The (010) surface of InAl3Sb4 in Cm (8.9 Å film) was studied in HSE06, where its computed energy gap equals 1.3 eV.

Within PBEsol, the K₅AuCl₄(110) surface in C2/m (12.6 Å film) is found to have an electron affinity χ of 1.7 eV.

Within PBEsol, MgSc3Ir2 in P4/mmm is found to have a N(E) within ~0.4 eV of EF of 0.587 states/eV per atom.

IrCo₂Al₄ in Cmmm was studied in OFR2, where its computed energy gap equals 0.0 eV.

ordered Mg₀.₅Zn₀.₅Se₀.₁₂₅Te₀.₈₇₅ in Pmm2 was studied in r2SCAN, where its heat of formation equals -0.8 eV atom⁻¹.

ordered Y₂AgIn₀.₅Ga₀.₅ in R-3m was studied in HSE12, where its computed energy gap equals 0.0 eV.

Within r2SCAN, the neutral V_Sc defect (site 2 of 3) in YSc₆N₇ in Immm (28-atom cell, from the pure elements) is found to have an E_form of 10.6 eV.

Within PET-OMAD-S (machine-learned potential), VMo2 in P21/m is found to have a wavenumber of the lowest-lying optical phonon at the Brillouin zone centre (negative if imaginary) of 129.9 cm⁻¹.

ilmenite-type calcium stannate was studied in HISS+SOC, where its computed direct gap Eg,dir equals 6.096 eV.

Within PBEsol, a (0001) film of Sc₂Ni₆Si (about 11 Å thick (on the ordered crystal's own axes), with Fe for the outermost Ni) is found to have an electron work function of 4.8 eV.

Within rVV10, NbW₂Mo₂S₁₀ in Cm is found to have a N(E) within ~0.4 eV of EF of 0.266 states/eV per atom.

Within LDA, YAuGa₆ in P4/mmm is found to have a N(E) within ~0.4 eV of EF of 0.266 states/eV per atom.

The Ta_Zr defect in Hf₃Zr₃VBi₂ in P31m (1 in 9) was studied in PET-MAD-S 1.6 (machine-learned potential), where its energy of substitution equals 1.6 eV.

Within vdW-DF2, the neutral V_C defect in monoclinic barium carbonate in P2₁/m (40-atom cell, from the pure elements) (remark: doubtful: it includes the strain energy of another functional's geometry) is found to have an E_form of 6.1 eV.

the Hf₂CoNi₆(001) surface in C2/m (11.9 Å film) was studied in r2SCAN, where its electron work function equals 4.9 eV.

A neutral Cs vacancy (next to 6 H) in Cs3H2F in P-3m1 (24-atom cell) was studied in r2SCAN, where its computed largest spacing between adjacent energy levels near the Fermi level equals 3.196 eV and its computed occupied-unoccupied gap equals 0.000 eV.